formula, case, functional, remark, result
"amorphous SiO2 with 4.1 OH per nm², carrying the product of O-H* + Mo(PhEt)2 → O-Mo(PhEt)(PhEt·H)*", "reaction Mo(PhEt)(PhEt·H)* + H2 → MoH(PhEt)(PhEt·H)* + H* (with that H on an atom that held the fragment), 1.45 nm² cell, gas at 10 Pa", transition-state theory on rev-vdW-DF2//r²SCAN+rVV10, not checked against measurements; a lower path may exist; a structure isn't fully relaxed; one patch of a glass that a learned potential made; the precursor's own reaction is doubtful; the saddle covers only part of the step; the slab has a lower form, "Arrhenius activation energy at 250 °C, relative to the adsorbed state 1.03 eV; log10(k/s⁻¹) from the adsorbed state at 250 °C 1.4; log10 of the one-way (forward) rate per site in s⁻¹ at 250 °C, with no reverse reaction -6.4"
bare Ru(0001), "reaction Ru(dmbd)(CO)3 → Ru(dmbd)(CO)2* + CO* (Ru(dmbd)(CO)3 = tricarbonyl(2,3-dimethylbutadiene)ruthenium) at a full inhibitor layer of butanethiol (bound by BuSH → C4H9S* + ½ H2; 5.7 per nm²), 1.57 nm² cell, gas at 10 Pa", transition-state theory on optB88-vdW//r²SCAN+rVV10, "not checked against measurements; from a constrained structure, not a true saddle; other bonds change too; the inhibitors move aside, over an unknown barrier; the top may be a constrained point on the way into the layer; with estimated vibrations", "Arrhenius activation energy at 250 °C, relative to the adsorbed state 4.02 eV; log10(k/s⁻¹) from the adsorbed state at 250 °C -27.0; log10 of the reaction probability at 250 °C -40.4"
amorphous Si3N4 with 4.3 NH2 and 4.3 NH per nm², "reaction N-H* + SiMe2Cl2 → N-SiMe2Cl* + HCl (SiMe2Cl2 = dichlorodimethylsilane), 1.16 nm² cell, gas at 10 Pa", transition-state theory on HSE06-D3(BJ)//r²SCAN+rVV10, r2SCAN+rVV10 missed its lab check on sticking probabilities; its edge-sharing tetrahedra may be unusually reactive; one patch of a glass that a learned potential made; the slab has a lower form, "Arrhenius activation energy at 250 °C, relative to the adsorbed state 0.66 eV; log10(k/s⁻¹) from the adsorbed state at 250 °C 6.1; log10 of the reaction probability at 250 °C -4.9"
"W (110), bare", "reaction Ru(tmm)(CO)3 → C7H5O3Ru* + H* (by C-H scission; Ru(tmm)(CO)3 = tricarbonyl(trimethylenemethane)ruthenium) at a full inhibitor layer of acetylacetone (enol) (bound by Hacac → C5H7O2* + ½ H2; 2.7 per nm²), less one molecule per cell,, 1.48 nm² cell, gas at 10 Pa", transition-state theory on rev-vdW-DF2//r²SCAN+rVV10, not checked against measurements; with estimated vibrations, "Arrhenius activation energy at 250 °C, relative to the adsorbed state 0.35 eV; log10(k/s⁻¹) from the adsorbed state at 250 °C 9.7; lg(k_rev/s⁻¹), T = 250 °C 8.0; log10 of the reaction probability at 250 °C 0.0"
"Cu (111), bare", "reaction C4H10O3P* + H2O → BuPO3H2 + OH* at a full inhibitor layer of butylphosphonic acid (bound by BuPO3H2 → PC4H10O3* + ½ H2; 5.4 per nm²), 1.48 nm² cell, gas at 10 Pa", transition-state theory on r²SCAN+rVV10, this method missed its lab check on layers' densities and losses; includes a rearrangement of the surface; other bonds change too, "Arrhenius activation energy at 250 °C, relative to the adsorbed state 0.67 eV; log10 of the prefactor of the reaction from the adsorbed state in s⁻¹ at 250 °C 13.5; log10(k/s⁻¹) from the adsorbed state at 250 °C 7.1"